{"compound": "Ge4Se3S", "space_group": "P-1, No. 2", "system": "Ti_{Ge} defect, ordered alloy, Wyckoff position 2i with 1 S and 2 Se neighbors at an average distance of 2.53 Å", "method": "DD-RSH-CAM", "minimum Ti–S interatomic distance in charge state +1 [Å]": 2.40, "magnitude of the Ti displacement from its lattice site for defect charge +1 [Å]": 0.53, "minimum Ti–S interatomic distance in charge state 0 [Å]": 2.54, "magnitude of the Ti displacement from its lattice site for defect charge 0 [Å]": 0.53}
{"compound": "reaction HfCpCl3* + SiI3* → HfCpCl2* + SiClI3* on Si-terminated HfSi(210) (axes b < c < a)", "method": "optB88-vdW//rev-vdW-DF2", "remark": "this method puts whole depositions too far uphill; an adsorbate has partly split; a pose with a barely broken bond is lower", "ΔE_rxn (species adsorbed separately) [eV]": 0.43}
{"compound": "gas-phase protolysis MoO2(acac)2 + HI → MoO2(acac)I + Hacac", "system": "Hacac: acetylacetone (enol), acac: acetylacetonate", "method": "transition-state theory with Eckart tunneling on ωB97M-V//ωB97X-D3(BJ)", "remark": "this method missed its lab check on rates", "log10 rate constant (cm3 molecule-1 s-1, 100 °C, high-P limit)": -22.2, "log10 rate constant (cm3 molecule-1 s-1, 200 °C, high-P limit)": -20.5, "log10 rate constant (cm3 molecule-1 s-1, 300 °C, high-P limit)": -19.4, "log10 rate constant (cm3 molecule-1 s-1, 400 °C, high-P limit)": -18.6}
{"compound": "(0001) surface of β-Si3N4 with OH and NH coverages of 6.0 and 6.0 nm⁻²", "system": "surface N atom (bonded to 2 H and 2 Si; donating an H bond to Cl, donating 2 H bonds to O; 1.3 Å below the adsorbate-free surface's top heavy atom) beside intact adsorbed TaCl5, adsorbate coverage of 0.67 per nm²", "method": "PBEsol ΔSCF on r2SCAN+rVV10 geometries", "remark": "its lab check passed, but had no case like this; the surface is metastable, as it has a lower form; a bond of the surface opens", "BE(N 1s) relative to E_vac of the surface prior to adsorption (single-line experimental calibration) [eV]": 405.61, "N 1s CLS relative to the substrate component [eV]": 2.69}
{"compound": "VN/Al0.86Sc0.14N/VN stack in short circuit ((0001)-oriented wurtzite film, N-terminated (111) electrodes)", "system": "interface with P oriented away from the electrode, 8 cation planes in the film, ordered zigzag chains of minority cations, film's in-plane lattice imposed on NaCl-type VN, abrupt monodomain model", "method": "r2SCAN+rVV10", "remark": "not checked against measurements; an electrode reconstructed", "2D density of N(film)···V(electrode) close contacts [per nm²]": 9.9, "shortest N(film)–V(electrode) distance [Å]": 1.88, "average length of interfacial contacts between N atoms of the film and V atoms of the electrode [Å]": 2.11, "2D density of Al(film)···V(electrode) close contacts [per nm²]": 9.9, "shortest Al(film)–V(electrode) distance [Å]": 2.62, "average length of interfacial contacts between Al atoms of the film and V atoms of the electrode [Å]": 2.82}
{"compound": "a-SiO2/a-InGaZnO4 stack (model 2)", "system": "added Cl atom (bonded to 2 Zn at 2.28 to 2.51 Å with an angle of 106°; 3.7 Å into the amorphous InGaZnO4 from the interface) at an O vacancy with added 2 Cl (charge 0; 1.9 Å into the amorphous InGaZnO4 from the interface) in a stack", "method": "HSE", "remark": "one small model of the interface; includes a wider rearrangement of the stack", "ground-state IAO charge of Cl [e]": -0.51}
{"compound": "gaseous SnCl2(PMe3)", "system": "name: dichloro(trimethylphosphine)tin", "method": "CCSD(T)//ωB97X-D3(BJ)", "remark": "not checked against measurements", "VIE [eV]": 8.47, "AIE [eV]": 8.01, "adiabatic electron affinity EA_ad [eV]": 0.76, "vertical electron detachment energy of the anion [eV]": 2.10}
{"compound": "BH3* decomposition to BH2* and H* on the (110) face of molybdenum carrying 2.3 acetylacetonate groups per square nanometer", "system": "1.75 nm² cell, acac: acetylacetonate", "method": "r2SCAN+rVV10//rev-vdW-DF2", "remark": "the same calculation in rev-vdW-DF2 missed its lab check on clean surfaces' barriers; the layer rearranges into a higher form than its reference, and a lower one may exist; the layer has a lower arrangement that the search missed; the barrier may be too high, as the path starts above the reactants' lowest state", "Ea of the reverse step, with the products adsorbed apart as the reference [eV]": 0.57}
{"compound": "SiH3SiH2SiH2/Si-terminated NbSi2(10-12) with an Br precoverage of 6.5 nm⁻²", "system": "cell cross-section 1.53 nm^2", "method": "rev-vdW-DF2", "remark": "the surface itself rearranges; an adsorbed state may be short-lived", "change in work function due to adsorption [eV]": -0.09, "highest unscaled harmonic adsorbate frequency ω_max [1/cm]": 2180}
{"compound": "m-ZrO2 (001) slab in vacuum (P21/c, 6 cation layers)", "system": "bare 2×1 supercell of 54 Å² with 1 Hf substituting for Zr, dopants in cation layer 2 from the surface", "method": "PBEsol on r2SCAN+rVV10 geometries", "remark": "the same calculation in r2SCAN+rVV10 missed its lab check", "segregation energy from the film's middle (negative if favorable) [eV per Hf]": -0.021}
{"compound": "Ti(NMe2)4 adsorbed on bare rutile SnO2(110)", "system": "molecular adsorbate, areal density 0.78 nm⁻²", "method": "RPBE-D3//r2SCAN+rVV10", "remark": "not checked against measurements; depends on the slab's thickness; at best metastable, as a reacted form is lower in r2SCAN+rVV10", "adsorption energy E_ads (negative = exothermic) [eV]": -1.81}
{"compound": "gas-phase abstraction Rh(EtCp)(chd) + CH3 → Rh(cyclo[C(CH2CH2)CHCHCHCH])(chd) + CH4", "system": "chd: 1,3-cyclohexadiene", "method": "ωB97X-D3(BJ)", "ΔS‡(298 K, 1 bar) relative to separated reactants on the doublet surface [J/(mol K)]": -143.8, "ZPE contribution to ΔH‡ relative to the separated reactants on the doublet surface [kJ/mol]": -3.0}
{"compound": "c-indium sesquioxide", "system": "Ni_{In} defect, In site of S6 symmetry, q = -1, 2 unpaired e⁻, no free-carrier scattering, nd = 1×10²⁰ cm⁻³, T = 300 K, RTA", "method": "HSE06 (partly with r2SCAN force constants) + T-matrix and Boltzmann transport", "remark": "the same calculation in r2SCAN missed its lab check on dopants that give free carriers; the defect's scattering is probably a little low; leaves out scattering by the defect's spin or reorientation", "frequency up to which the spectral thermal conductivity integrates to 50% of κ_lat [THz]": 1.5, "phonon mean free path Λ corresponding to a normalized cumulative thermal conductivity of 50% [nm]": 120}
{"compound": "reactant complex of the gas-phase oxygen transfer NbCp(CO)3 + N2O → NbOCp(CO)3 + N2", "system": "multiplicity = 1", "method": "r2SCAN-D4//ωB97X-D3(BJ)", "remark": "not checked against measurements", "H − H(separated reactants) at 298 K [kJ/mol]": -34.5}
{"compound": "amorphous In-Ga-Zn oxide (In:Ga:Zn = 3:1:1)", "system": "In atom (with a share of the trapped electrons; neighbours O at 2.07, 2.27, 2.30 and 2.46 Å; nearest metal Zn at 2.55 Å; 1.92 Å from the defect) at an O vacancy holding one H (charge -1; as H on metal; the missing O was bonded to 2 In and 2 Zn; nearest metals Zn at 1.7 Å, In at 1.9 Å, Zn at 2.2 Å, In at 2.4 Å and Zn at 3.3 Å)", "method": "r²SCAN", "remark": "not checked against measurements; a learned potential made the glass; it may ionize in a larger cell; metals trap two of the electrons, and in HSE06 such forms are almost never as stable as charge +1; without the cell's charged background, about 0.2 eV higher per unit of positive charge; with the core hole its sign may differ", "initial-state indium 1s core-electron binding energy minus its mean value in the film without defects [eV]": -0.03, "initial-state indium 1s core-electron binding energy minus that of the same atom without the defect [eV]": -0.18}
{"compound": "transition state of the gas-phase ligand exchange PtH(CH3)2Cp + AlH3 → PtH2(CH3)Cp + AlH2(CH3)", "system": "elementary reaction 1 of 2 in the spin-singlet route", "method": "ωB97X-D3(BJ)", "magnitude of the imaginary vibrational frequency [1/cm]": 343, "length of the extra platinum-aluminum bond connecting the two reaction partners [Å]": 2.78, "Mayer bond order of the extra platinum–aluminum bond connecting the two reactant fragments": 0.24, "net Hirshfeld charge on the first reactant moiety [e]": 0.25}
{"compound": "thermal (non-plasma) ALD of MoSi2 on the Mo/Si-terminated tetragonal MoSi2(110) surface, MoOCl4 first, then SiH3Cl", "system": "doses: 10 Pa for 2 s then 100 Pa for 10 s, with 5 s purges", "method": "a mean-field microkinetic model on RPBE//rev-vdW-DF2 (worse than guessing on published processes)", "remark": "this model missed its lab check; some by-products' volatility is assumed; etching; that may be false, as this functional puts deposition too far uphill; the amount may depend on the film's assumed reach; etching may be this functional's error", "net Mo atom uptake per ALD cycle at 300 °C [atoms/nm²]": -0.22, "net Si atom uptake per ALD cycle at 300 °C [atoms/nm²]": -0.43, "net Mo atom uptake per ALD cycle at 400 °C [atoms/nm²]": -1.9, "net Si atom uptake per ALD cycle at 400 °C [atoms/nm²]": -3.9}
{"compound": "aqueous cleavage of the Sn-O bond of Sn(CH3)2(OH)-OSn(OH)2CH3 (a cluster model of a tin-oxo resist) by water", "system": "3 extra explicit H2O, pure water, hydrolysis reaction", "method": "B3LYP-D4/C-PCM", "remark": "this method missed its lab check; rough, as its top isn't a saddle; the metal has fewer neighbors than in many solids, so may react far more easily than its film; the metal may hold too few waters; ωB97M-V's barriers on metals are below measured ones; forms with a further bridge, which can be much lower, were left out", "Gibbs free energy increase at 25 °C between the two points that define the ωB97M-V barrier [kJ/mol]": 18.5}
{"compound": "gaseous OSiMe3", "system": "name: trimethylsiloxyl radical", "method": "G0W0@ωB97X-D3(BJ)//ωB97X-D3(BJ)", "remark": "not checked against measurements", "binding energy of occupied level 13, counted from the highest, with levels of like energy grouped [eV]": 14.9, "binding energy of occupied level 14, counted from the highest, with levels of like energy grouped [eV]": 15.0, "binding energy of occupied level 15, counted from the highest, with levels of like energy grouped [eV]": 16.1, "binding energy of occupied level 16, counted from the highest, with levels of like energy grouped [eV]": 22.4, "binding energy of occupied level 17, counted from the highest, with levels of like energy grouped [eV]": 23.2, "binding energy of occupied level 18, counted from the highest, with levels of like energy grouped [eV]": 28.5}
{"compound": "amorphous In-Ga-Zn oxide (In:Ga:Zn = 1:1:2)", "system": "Zn atom (bonded to 4 O at 1.90 to 2.06 Å), defect-free, quenched sample 7", "method": "HSE06 on r2SCAN geometries", "remark": "such values missed their lab check; a learned potential made the glass", "zinc-67 quadrupolar coupling C_Q [MHz]": 22.3}
{"compound": "the gas-phase dissociative ionization e⁻ + YEt2(NH2) → YEt2 + NH2⁺ + 2 e⁻", "method": "PBE0-D3(BJ)//ωB97X-D3(BJ)", "remark": "not checked against measurements", "thermodynamic threshold energy at 0 K [eV]": 15.21}
{"compound": "hafnium monocarbide (HfC)", "space_group": "Fm-3m, No. 225", "system": "Au diffusion via vacancies, on the C sublattice, in a pair with one C vacancy", "method": "optB86b-vdW on r2SCAN geometries", "remark": "not checked against measurements", "vacancy–solute binding energy, positive for attraction [eV]": 0.16}
{"compound": "the reactant complex of the gas-phase ligand exchange Sn(N(CH3)2)4 + AlCl3 → Sn(N(CH3)2)3Cl + Al(N(CH3)2)Cl2", "system": "singlet", "method": "PW6B95-D3(BJ)//ωB97X-D3(BJ)", "remark": "not checked against measurements", "H − H(separated reactants) at 298 K [kJ/mol]": -191.5}
{"compound": "molybdenite (molybdenum(IV) sulfide)", "space_group": "P63/mmc, No. 194", "system": "nearest-neighbor N_{S}–W_{Mo} pair, 2H polytype, at the measured lattice, charge -1, Cs symmetry, local vibrational mode: the highest of 4", "method": "r²SCAN", "isotopic shift in harmonic frequency on replacing the defect's ¹⁴N with ¹⁵N [1/cm]": -18.4}